Simulation summary

crystal, case, method, remark, result
Hf2Si2O5N2 in non-crystalline form, "reaction Si-O + HBr → Si-Br + H-O of one molecule with one Si-O bond, lowest-lying among such bonds considered", r²SCAN+rVV10, "barely checked against measurements; a learned potential made the glass; probably about 0.2 eV too low, to judge by coupled cluster on molecules; the search is unsure in glasses with a metal; the molecule may have easier ways to react; the attacked bond doesn't fully break", energy of the transition state with respect to the separated reactants (free molecule and glass) 0.82 eV
WO3 in non-crystalline form, "reaction W-O + H2O → W-OH + H-O of one molecule with one W-O bond, one typical bond, r = 1.94 Å, θ(W–O–W) = 121°, nearest neighbors of attacked W: 6 O, of leaving O: 2 W", r²SCAN+rVV10, "barely checked against measurements; a learned potential made the glass; its cells are open ones, with large voids; probably about 0.2 eV too low, to judge by coupled cluster on molecules; the search is unsure in glasses with a metal; the highest of 2 saddles; a higher saddle may lie on the way", energy of the transition state with respect to the separated reactants (free molecule and glass) 0.50 eV
Si-rich a-SiN:H with 13 at.% H (Si52N56H16 model), "reaction Si-H + HBr → Si-Br + H2 of one molecule with one Si-H bond, attacked Si[1H, 2N, 1Si] on a typical 1.48 Å bond, leaving H[1Si]", PBE0-D3(BJ) on r²SCAN+rVV10 geometries, "barely checked against measurements; the glass is a bond-switching model; probably about 0.2 eV too low, to judge by coupled cluster on molecules; the highest of 3 saddles; a higher saddle may lie on the way", energy of the transition state with respect to the separated reactants (free molecule and glass) 1.41 eV
ZnSnO3 in non-crystalline form, "reaction Zn-O + H2O → Zn-OH + H-O of one molecule with one Zn-O bond, 3 typical bonds, averaged", r²SCAN+rVV10, "barely checked against measurements; a learned potential made the glass; probably about 0.2 eV too low, to judge by coupled cluster on molecules; the search is unsure in glasses with a metal; a higher saddle may lie on the way; at some sites the energy may include a settling of the glass; at some sites the H passes by way of another atom", energy of the transition state with respect to the separated reactants (free molecule and glass) 1.26 eV
"hydroxylated monoclinic ZrO2(-111), with 4.5 bridging OH per nm²", "reaction O-H* + TaCl5 → O-TaCl4* + HCl (first ligand exchange), 1.33 nm² cell", ωB97M-V//r²SCAN+rVV10, r2SCAN+rVV10 missed its lab check on barriers; the saddle covers only part of the step, "transition-state energy relative to the separated reactants -2.32 eV; Ea,overall incl. desorption (largest energy increase from any state to a later one) 1.06 eV"
"SiO2 (amorphous, densified)", "reaction Si-O + HCl → Si-Cl + H-O of one molecule with one Si-O bond, 3 typical bonds, averaged", r²SCAN+rVV10, "barely checked against measurements; the glass is a bond-switching model; probably about 0.2 eV too low, to judge by coupled cluster on molecules; at some sites the attacked bond doesn't fully break", energy of the transition state with respect to the separated reactants (free molecule and glass) 2.33 eV; activation energy Ea from the lowest-energy pre-reaction state at the bond 1.21 eV
amorphous silicon oxycarbide with 9% C and no H (modelled as Si42C10O64), "reaction Si-C + H2S → Si-SH + H-C of one molecule with one Si-C bond, at one 1.94 Å bond picked for a low transition state, with the attacked Si bonded to 3 O and 1 C, and the leaving C to 4 Si at angles of 106°, 110° and 114° to the bond", PBE0-D3(BJ) on r²SCAN+rVV10 geometries, "barely checked against measurements; the glass is a bond-switching model; probably about 0.2 eV too low, to judge by coupled cluster on molecules", energy of the transition state with respect to the separated reactants (free molecule and glass) 1.60 eV; activation energy Ea from the lowest-energy pre-reaction state at the bond 2.14 eV
HfSiO4 in non-crystalline form, "reaction Si-O + NH3 → Si-NH2 + H-O of one molecule with one Si-O bond, lowest-lying among such bonds considered", PBE0-D3(BJ) on r²SCAN+rVV10 geometries, "barely checked against measurements; a learned potential made the glass; probably about 0.2 eV too low, to judge by coupled cluster on molecules; the search is unsure in glasses with a metal; the attacked bond doesn't fully break", energy of the transition state with respect to the separated reactants (free molecule and glass) -0.10 eV